Calculated properties

With r²SCAN, we obtain for the V_Ti–Ar complex in titanium aluminide in P4/mmm (Ar next to 4 Ti and 8 Al) (remark: not checked against measurements; run without spin, though r2SCAN would give the crystal moments) an E$_b$ of interstitial Ar to the vacancy (no ZPE, E$_b$ > 0 for attraction) of 4.20 eV and an interstitial Ar–vacancy binding energy including zero-point energy (positive = attractive) of 4.23 eV. With r2SCAN+rVV10 on rescaled r2SCAN geometries, we obtain for the V_Si–Ar complex in dinickel silicide in Pnma (Ar next to 10 Ni and 2 Si) (remark: not checked against measurements; the whole cell distorts with the interstitial, so it may depend much on the cell's size; the small cell strains the interstitial, raising its energy) an E$_b$ of interstitial Ar to the vacancy (no ZPE, E$_b$ > 0 for attraction) of 5.11 eV and an E$_b$(Ar–vacancy) for interstitial Ar (positive = bound, incl. r²SCAN ZPE) of 5.12 eV. With r²SCAN, we obtain for the V_Al–Ar complex in ScAl in Pm-3m (Ar next to 8 Sc and 1 Al) (remark: not checked against measurements) an E$_b$ of interstitial Ar to the vacancy (no ZPE, E$_b$ > 0 for attraction) of 3.33 eV and an interstitial Ar–vacancy binding energy including zero-point energy (positive = attractive) of 3.35 eV. Calculations on the V_Rh–Ar complex in rhodium aluminide in Pm-3m (Ar next to 8 Al and 6 Rh) with RPBE on rescaled r2SCAN geometries (remark: not checked against measurements; the small cell strains the interstitial, raising its energy) yield an E$_b$ of interstitial Ar to the vacancy (no ZPE, E$_b$ > 0 for attraction) of 5.85 eV and an E$_b$(Ar–vacancy) for interstitial Ar (positive = bound, incl. r²SCAN ZPE) of 5.87 eV.